DFT results

Within DFT (PBEsol), a 2D slab of S4TaW is found to have a workfunction of 5.87 eV.
As measured, In3Lu (Pm-3m) has a band gap of 0 eV (AuCu3 type, a metal, no gap). Within r²SCAN+D3(BJ), In3Lu (No. 221) is found to have a calculated band gap of 0.00 eV.
HfZrO4 (P-4m2) was studied in DFT (PBEsol), where its calculated band gap equals 4.21 eV.
As measured, unstrained CSi (3C, F-43m) has a smallest direct gap of 5.8 eV (X5v-X1c critical point transition, assigned with band calculation, reflectivity). 3C-CSi ((110)-plane biaxial strain: +2.25%) was studied in DFT (PBE), where its calculated lowest direct bandgap equals 4.209 eV.
Within PET-OMat-S (machine-learned potential), ScInAlN3 (P3m1) (+1% biaxial strain in the (0001) plane) is found to have an E_strain of 2.944 meV per atom and a mean in-plane stress σ_∥ (positive = tensile) of 4.327 GPa.
Ba2ScTaO6 (Pmm2) (-3% biaxial strain in the (010) plane) was studied in DFT (PBEsol) (remark: without LO-TO splitting), where its maximum zone-center phonon frequency (no LO-TO splitting) equals 710 cm-1.
Al2N3Sc (No. 8) was studied in DFT (PBE), where its electron effective mass equals 0.34 mₑ.
MoSSe (No. 186) (+2.25% biaxial (0001) strain at constant perpendicular cell length) was studied in GFN1-xTB (tight binding) (remark: doubtful: it relaxed to a cell whose proportions differ from the given one's by over 8%), where its E_strain equals 9.944 meV per atom and its mean in-plane stress σ_∥ (positive = tensile) equals 3.581 GPa.